Calculated properties

r2SCAN+rVV10 run on Mg₃InSe₄ [P4̄3m, no. 215] finished: theoretical VBM–CBM gap = 0.00 eV